Q: What does MACE-MPA-0 (machine-learned potential) give for La2Ni4RhB4 (space group Fmmm) (remark: doubtful: it relaxed to a cell whose proportions differ from the given one's by over 8%)?
A: The lowest optical-branch frequency at the BZ center (negative for an imaginary mode) is 85.12 cm-1.